DFT results

formula  symmetry  case  functional  remark  result
PtAu  #166  -  LDA (VWN)  -  DOS within ~0.2 eV of E$_F$ 0.614 states/eV per atom; average Fermi velocity 6.157 10⁵ m/s
BiSbTe$_3$  #8  -  PET-OMat-S (machine-learned potential)  doubtful: it includes the strain energy of another functional's geometry  ΔH$_f$ -0.09 eV per atom
Al$_3$PAs$_2$  #156  neutral Li in an interstitial position, 24-atom cell, chemical potentials of the pure elements  r2SCAN+D3(BJ)  doubtful: it includes the strain energy of another functional's geometry  defect formation energy 0.49 eV
CrSeTe  #156  neutral Te vacancy, supercell of 27 atoms  rev-vdW-DF2  -  DOS within ~0.4 eV of E$_F$ 0.521 states/eV per atom; near-E$_F$ spin polarization 59.16 %; net magnetic moment of the simulation cell (spin only) 21.45 μB; highest spin moment of any atom 2.629 μB